Computed values

r²SCAN+rVV10 gives NbSe2(0001) on top of Ag3PSe4(110) (remark: this method failed a lab check: work of separation) a work per unit area to separate the interface into two free surfaces of 0.286 J m-2.

r²SCAN+rVV10 predicts that C2/m ZnV2O6(001) on F-43m SiGe(110) has a work per unit area to separate the interface into two free surfaces of 0.790 J m-2, a minimum distance across the interface d_min of 1.71 angstrom and a dipole-induced potential shift at the interface of -0.205 eV.

r²SCAN+rVV10 predicts that Al(111) on top of Zr3GeO8(101) (remark: this method failed a lab check: work of separation) has a work per unit area to separate the interface into two free surfaces of 1.45 J m-2.

r²SCAN+rVV10 gives ZnAl2S4(111) on top of hexagonal MoTe2(0001) a work per unit area to separate the interface into two free surfaces of 0.644 J m-2, a minimum distance across the interface d_min of 2.87 angstrom and a dipole-induced potential shift at the interface of 0.831 eV.

r²SCAN+rVV10 gives P63/mmc NbSe2(0001) on P4/nmm BaHCl(001) (remark: this method failed a lab check: work of separation) a work per unit area to separate the interface into two free surfaces of 0.254 J m-2.

r²SCAN+rVV10 gives CaI2(0001) on top of RbLaO2(0001) a work per unit area to separate the interface into two free surfaces of 0.163 J m-2, a minimum distance across the interface d_min of 3.76 angstrom and a dipole-induced potential shift at the interface of 1.21 eV.

r²SCAN+rVV10 gives LaBi(100) on top of SrCO3(101) (remark: this method failed a lab check: work of separation) a work per unit area to separate the interface into two free surfaces of 0.460 J m-2.

r²SCAN+rVV10 gives Na2S(111) on top of BaS3(100), coincidence cell 2 a work per unit area to separate the interface into two free surfaces of 0.309 J m-2, a minimum distance across the interface d_min of 2.66 angstrom and a dipole-induced potential shift at the interface of -0.960 eV.

r²SCAN+rVV10 gives TiAl(110) on top of Cu(111), coincidence cell 4 a work per unit area to separate the interface into two free surfaces of 3.17 J m-2, a minimum distance across the interface d_min of 2.36 angstrom and a work function difference (TiAl minus Cu) of -0.767 eV.

r²SCAN+rVV10 predicts that CaGeN2(100) on top of CaMg2N2(10-11) has a work per unit area to separate the interface into two free surfaces of 1.19 J m-2, a minimum distance across the interface d_min of 1.25 angstrom and a dipole-induced potential shift at the interface of 2.57 eV.

r²SCAN+rVV10 gives rhombohedral InSe(0001) on top of BeTe(111)A, coincidence cell 2 a work per unit area to separate the interface into two free surfaces of 0.349 J m-2, a minimum distance across the interface d_min of 2.52 angstrom and a dipole-induced potential shift at the interface of -0.548 eV.

r²SCAN+rVV10 gives rhombohedral CuAlO2(01-12) on top of CuInSe2(110) a work per unit area to separate the interface into two free surfaces of 0.760 J m-2, a minimum distance across the interface d_min of 2.29 angstrom and a dipole-induced potential shift at the interface of -0.390 eV.